Simulation summary

Compound; Space group; Case; Theory; Surface formation energy [J/m²]
Zn₃BN₃; P6₃/mmc; (101̄0)-oriented surface; DFT-r2SCAN; 0.93